First-principles data

compound & space group & system & method & remark & result \\
\hline
Pb3H4Br2 & P-3m1 & - & hybrid DFT (HSE06) & - & average volume per atom 22.7 A^3/atom \\
ZrV2O6 & Cm & collinear up-up-down state & WC & - & near-Fermi-level density of states (DOS, window half-width ≈ 0.4 eV) 0.597 states/eV per atom; spin polarization ratio near the Fermi energy 24.01 %; largest local magnetic moment (spin contribution) 0.814 μB; E − E(FM start) 74.91 meV per V atom \\
MgTiN2 & I4_1/amd & - & DFT-LDA & - & near-Fermi-level density of states (DOS, window half-width ≈ 0.2 eV) 0.029 states/eV per atom \\
Nb4CrCuB4 & P4/m & - & SCAN+rVV10 & doubtful: it includes the strain energy of another functional's geometry & E_form -0.59 eV/atom \\